First-principles data

Compound	Space group	Case	Functional	Electron affinity [eV]	experimental value
perovskite LuGaO3	Pnma	(100) slab, 8.3 Å film	HISS	2.9	-
GaAl2As3	P3m1	(11-20) slab, 6.0 Å film	PBEsol	5.1	-
polar orthorhombic zirconia	-	(110) slab, 7.3 Å film	r²SCAN+D3(BJ)-ATM	1.9	ZrO2 (phase not stated): electron affinity = 2.07 eV
HgZn4Te5	R3m	(11-20) surface, 4.4 Å film	r2SCAN	3.3	-
K2HgGeSe4	I-42m	(100) slab, 7.9 Å film	PBEsol	3.7	-
AgCuAl2Te4	I-42m	(100) slab, 12.1 Å film	HSE06	4.3	-
K2NiF4-type dicalcium silicate	-	(100) slab, 3.6 Å film	PBEsol+D3(BJ)	1.5	-
BaMg2Zn2Ge2	R-3m	(11-20) surface, 4.5 Å film	r2SCAN	3.1	-
GaAlAsSb	Pmc21	(110) surface, 14.4 Å film	WC	3.9	-
La2NSeF	C2/m	(110) surface, 15.1 Å film	HISS	1.8	-
Cd5S2Te3	Imm2	(100) surface, 8.8 Å film	HISS	3.7	-
Y2ScN3	P-3m1	(11-20) slab, 8.4 Å film	SOGGA	2.6	-
HgTlCl	P4/nmm	(100) slab, 6.5 Å film	HSE12	3.2	-
MgHg2Se3	Imm2	(100) slab, 8.6 Å film	r2SCAN	4.5	-
AgInS2 (silver indium sulfide)	Pmn21	(100) slab, 4.1 Å film	r2SCAN	3.8	-
CdHg4Se2Te3	I-4m2	(100) slab, 9.0 Å film	HSEsol	4.4	-